Simulation summary

MgZnSi2As4 (110) surface in I-4 | DFT (r2SCAN) | E_surf 0.7 J/m2
Pd2AgHg (212) surface in P4/mmm | DFT (r2SCAN) | E_surf 1.2 J/m2
Co2Pt3 (103) surface in I4/mmm | DFT (r2SCAN) | E_surf 2.0 J/m2
HP3-SiS2 (310) surface | DFT (r2SCAN) | E_surf 0.7 J/m2
Mg3Rh4Al in Im-3m, (110) surface | DFT-PBEsol | E_surf 1.9 J/m2
c-Zr3N4 in I-43d, (100) surface | DFT (r2SCAN) | E_surf 2.1 J/m2
Li2In3Ge3 in I-4m2, (105) surface | DFT-PBEsol | E_surf 0.7 J/m2
Y2MgAg6 (110) surface in I4/mmm | DFT (r2SCAN) | E_surf 0.9 J/m2
LaY3Rh3PtSbTe3 (10-11) surface in R3m | r2SCAN+rVV10 (remark: may be polar) | E_surf 1.2 J/m2
α-PrIr2Si2 (103) surface | DFT (r2SCAN) | E_surf 1.7 J/m2
SrGa2O4 (101) surface in Pnma | DFT (r2SCAN) | E_surf 1.2 J/m2
WMo6 (10-11) surface in R-3m | r2SCAN+D4 | E_surf 3.6 J/m2
Ag2InAlTe4 in Pc, (100) surface | DFT (r2SCAN) | E_surf 0.3 J/m2
TlBi3Te2I6 (010) surface in C2 | r2SCAN+rVV10 | E_surf 0.2 J/m2
VMn2Fe in Fm-3m, (331) surface | DFT (r2SCAN) | E_surf 2.2 J/m2
KNaSb2Se4 in P2/c, (22-1) surface | r2SCAN+rVV10 | E_surf 0.3 J/m2
Zr4Ni4GaGe2As in R3m, (0001) surface, no spin | DFT (r2SCAN) (remark: may be polar) | E_surf 1.9 J/m2
CuIn4N4 (0001) surface in P-6m2 | DFT (r2SCAN) | E_surf 0.5 J/m2
Na3Zr4Se7 (311) surface in C2/m | DFT (r2SCAN) | E_surf 0.4 J/m2
B35 CoSn (20-21) surface | DFT (r2SCAN) | E_surf 1.2 J/m2
BeAl4Te7 (101) surface in C2 | DFT (r2SCAN) | E_surf 0.4 J/m2
alpha-GeTe (01-12) surface in R3m | DFT (r2SCAN) | E_surf 0.2 J/m2
AlNbO3 (-111) surface in P-1 | DFT (r2SCAN) | E_surf 1.0 J/m2
Hf3C2N (001) surface in I4/mmm | DFT (r2SCAN) | E_surf 1.8 J/m2
TiNbN2 (10-13) surface in P63/mmc | DFT (r2SCAN) | E_surf 1.9 J/m2
AlV2O6 (201) surface in P42/mnm | DFT (r2SCAN) | E_surf 0.6 J/m2
Ir4Ge3As2Se3 in P1, (001) surface | r2SCAN+rVV10 (remark: may be polar) | E_surf 1.4 J/m2
ordered GaSb0.5As0.5 (010) surface in Pmn21 | DFT (r2SCAN) | E_surf 0.6 J/m2
CoNiBe2 (111) surface in Pmc21 | DFT (r2SCAN) | E_surf 2.6 J/m2
PaTa2B3O12 (116) surface in I41/amd | DFT (r2SCAN) | E_surf 0.7 J/m2
NiAlSi in Cmce, (111) surface, no spin | DFT (r2SCAN) | E_surf 1.5 J/m2
Hf3CoRh2Bi3 (100) surface in Imm2, spin-paired calculation | DFT (r2SCAN) | E_surf 1.5 J/m2